First-principles data

Crystal	Symmetry	System	Functional	Remark	Calculated band gap [eV]
WMo2S2Se4	P3m1	-	HSEsol	-	1.2
SrPdAgAsSb	P4/nmm, #129	fixed SrPdCuAsSb cell	r2SCAN	-	0.0
RuInF6	R-3m, #166	-	HISS	not the ground state	2.3
W3TaB4	Amm2, #38	biaxially strained by +3% in the (100) plane	PBEsol	-	0.0
Ti3MoC3N	R3m, #160	-	mBEEF	-	0.0
Cu2GeAs2	I-42d	on the lattice of Cu2GeP2	HSE06	-	0.0
CoIn6	P4/mmm	-	LDA	-	0.0
MnFeCo3Ni3	Cccm, #66	+2% (001) biaxial strain, out-of-plane dimension fixed	r2SCAN	-	0.0